DFT results

| crystal | space group | case | functional | O QTAIM charge (single atom, 3.8 Å from the defect centre, higher-valued of 2 site types there) [e] | QTAIM charge of a single O atom 4.1 Å away from the defect centre [e] |
|---|---|---|---|---|---|
| ordered Hf0.5Zr0.5O2 | Pc | (W_Hf–Y_Zr) defect complex, polar orthorhombic phase, alternating Hf/Zr (001) layers, charge state +1 | r2SCAN | -1.23 | -1.34 |